{"formula": "Cd4TaNbO9", "sg": "P3c1", "xc": "DFT-PBEsol", "cell volume per atom [Å3/atom]": 13.0}
{"formula": "Sc5BiTe4", "sg": "Immm", "xc": "BLYP", "cell volume per atom [Å3/atom]": 27.6}
{"formula": "BaAs3", "sg": "C2/m, no. 12", "case": "uniaxial strain ε = -2% along [001]", "xc": "AM05", "cell volume per atom [Å3/atom]": 27.3}
{"formula": "InGaSSe", "sg": "P3m1", "xc": "DFT (LDA)", "cell volume per atom [Å3/atom]": 24.4}
{"formula": "AgInTeS", "sg": "I212121", "xc": "DFT-PBEsol", "cell volume per atom [Å3/atom]": 28.0}
{"formula": "CoPt2Pd5", "sg": "I4/mmm", "xc": "EAM (force field)", "cell volume per atom [Å3/atom]": 14.3}
{"formula": "ordered Hg0.125Zn0.875S0.875Se0.125", "sg": "P3m1, no. 156", "xc": "PET-MAD-S 1.6 (machine-learned potential)", "cell volume per atom [Å3/atom]": 20.7}